First-principles data

α-quartz SiO₂(10-10) with 7.6 vicinal silanols per nm², etch step (*O)2SiF2 + HF(g) + HF(g) → (*O)SiF3 + *OH + HF(g) (HF breaking the Si-O back bond, with a second HF as the proton's relay; once the site has reacted with 1 HF), A_cell = 1.31 nm²
functional: transition-state theory on HSE06-D3(BJ)//r2SCAN+rVV10
remark: r2SCAN+rVV10 missed its lab check on barriers; a higher saddle may lie on the way
log₁₀ of the surface reaction rate constant k (s⁻¹) from the adsorbed state at 25 °C: -20.4
log₁₀ of the surface reaction rate constant k (s⁻¹) from the adsorbed state at 250 °C: -7.1
log₁₀ of the surface reaction rate constant k (s⁻¹) from the adsorbed state at 600 °C: 0.0

hydroxylated alpha-Al₂O₃ (0001) surface with 15.3 bridging OH groups per square nanometre, reaction O-H* + (O)2Al(OiPr)* → (O)3Al* + iPrOH (later ligand exchange; following O-H* + AlMe2(OiPr) → O-AlMe(OiPr)* + CH4 and then O-H* + O-AlMe(OiPr)* → (O)2Al(OiPr)* + CH4; the grafted Al is bonded to two O and one OH of the surface), in-plane supercell area 1.37 nm²
functional: transition-state theory on RPBE//r2SCAN+rVV10
remark: r2SCAN+rVV10 missed its lab check on barriers; the products lie above the transition state
lg(k/s⁻¹) at 100 °C: 4.4
lg(k/s⁻¹) at 200 °C: 6.2
lg(k/s⁻¹) at 300 °C: 7.4
lg(k/s⁻¹) at 400 °C: 8.2